Calculated properties

bare Al(111), O atom (bonded to 3 Al of the surface) of reacted CO2 (split into O (on Al) and CO (on Al)), coverage 0.91 per nm² by r²SCAN+rVV10 (remark: other products may be lower) => shortest adsorbate–surface O–Al distance 1.83 Å, d<sub>max</sub>(O–Al) to the surface 1.84 Å, height z (z = 0 at the top heavy atom of the adsorbate-free surface) 0.8 Å
hydroxylated (0001) surface of hexagonal La<sub>2</sub>O<sub>3</sub> with 10.0 OH groups per nm², B atom (in B2H6; bonded to 4 H) of reacted B2H6 (rearranged), surface concentration Γ = 0.83 nm⁻² by r²SCAN ΔSCF on r²SCAN+rVV10 geometries (remark: its lab check passed, but had no case like this; one of several forms of this termination; the surface is metastable, as it has a lower form; other products may be lower; a little less sure, as it converged slowly) => B 1s BE (vs. E<sub>vac</sub> of the adsorbate-free surface, one-point calibration to experiment) 192.06 eV
zinc-blende BP (F-43m), W on B's site, neutral, 1 unpaired electron, 1e20 defects/cm³, 300 K, relaxation-time approximation by HSE06 (partly with r²SCAN force constants) + T-matrix and Boltzmann transport (remark: the same calculation in r2SCAN missed its lab check; leaves out scattering by the defect's spin or reorientation; rough, as its electronic state depends on the k-points; the force constants are rough) => frequency below which phonons contribute 50% of κ<sub>L</sub> 6.4 THz, phonon mean-free-path threshold below which 50% of heat conduction occurs 63 nm
Pb (Fm-3m), cleavage on the (100) plane, cut between atomic planes 2.50 Å apart by DFT (r2SCAN) => traction at a rigid opening displacement of 0.15 Å 1.98 GPa, traction at a rigid opening displacement of 0.3 Å 3.22 GPa, traction at a rigid opening displacement of 0.45 Å 3.98 GPa, traction at a rigid opening displacement of 0.6 Å 4.33 GPa, traction at a rigid opening displacement of 0.72 Å 4.41 GPa, traction at a rigid opening displacement of 0.8 Å 4.37 GPa